Computed values

Rb4OBrI (space group I4mm), on the lattice of K4OBrI / r2SCAN+D3(BJ)-ATM (remark: doubtful) / ε_s: 6.5
Zr2ZnN (space group R-3m) / r2SCAN+D3(BJ)-ATM / density of electronic states g(E) within roughly 0.2 eV on either side of the Fermi level: 0.465 states/eV per atom / avg. Fermi velocity v_F: 3.988 10⁵ m/s
tetragonal BOs (space group I4₁md) / DFT (LDA) / volume per atom: 10.2 A^3/atom
BiMoN3 (space group Pmc21) / DFT-PBEsol (remark: doubtful) / conduction-band effective mass: 1.00 m_0
tetragonal MgO₄Zn₃ (space group I4̄2m), -0.5% uniaxial strain parallel to [100] / rigid-ion Morse (force field) / energy difference ΔE with respect to the unstrained lattice: 0.036 meV/atom / uniaxial stress (tension positive): -0.196 GPa
cubic AlCu₄Ta (space group F4̄3m) / DFT-PBEsol / polycrystalline Poisson's ratio ν (Hill average): 0.354 / isotropic aggregate V_P: 5.034 km/s / transverse sound velocity v_t of the polycrystalline aggregate: 2.391 km/s / Debye temperature from elastic wave velocities: 341.0 K
orthorhombic CuTiZr (space group Imma) / vdW-DF2 / density of electronic states g(E) within roughly 0.2 eV on either side of the Fermi level: 1.657 states/eV per atom
trigonal Au₂HfSc₂ (space group P3̄m1) / DFT-r2SCAN / theoretical band gap: 0.00 eV
tetragonal Si₃Sn (space group P4̄m2) / DFT-r2SCAN (remark: without LO-TO splitting) / top zone-centre optical mode: 458 cm^-1
rhombohedral AgGaLaNi (space group R3m) / SevenNet-0 (machine-learned potential) / bulk modulus B_0: 72 GPa
tetragonal Au₄Cu (space group I4/mmm) / TM / volume per atom: 15.9 A^3/atom
BeCdZn2S4 (space group I-42m) / B3LYP+SOC / min. optical phonon freq. at Γ (imag. as negative): 86.39 cm^-1